Calculations on Cu(dmap)2 adsorbed on Al-terminated θ-CuAl2(001) (dmap: 1-dimethylamino-2-propoxide) with rev-vdW-DF2 yield a closest Cu(ads)–Al(surf) contact of 2.31 Å, a closest O(ads)–Al(surf) contact of 1.80 Å, a closest N(ads)–Al(surf) contact of 2.26 Å, a largest C-C bond length inside the adsorbate of 1.54 Å, a maximum Cu–O bond distance in the adsorbate of 2.19 Å and a maximum C–O bond distance in the adsorbate of 1.42 Å.